At the r²SCAN level, Ca migration by the vacancy mechanism in Zr (P63/mmc) (on Zr's site, paired with a vacancy of Zr) shows a local magnetic moment on Ca in the most stable configuration of 0 μ_B, a ground-state relaxation volume of -2.6 Å³ and a shortest Ca-Zr distance in the lowest-energy state of 3.16 Å.